Q: What does r²SCAN give for Y$_{2}$RuIn (P4/mmm)?
A: The density is 7.05 g cm⁻³, the energy above the lowest-energy combination of other phases is -19 meV/atom, the cohesive energy is 4.76 eV atom⁻¹ and the electronic density of states at the Fermi level N(E$_{F}$) is 0.40 per eV per atom.

Task: estimate the r²SCAN result for Ba$_{4}$MgSi$_{2}$N$_{6}$ (Fddd).
Answer: density 5.18 g cm⁻³, energy above the lowest-energy combination of other phases -13 meV/atom and cohesive energy 4.83 eV atom⁻¹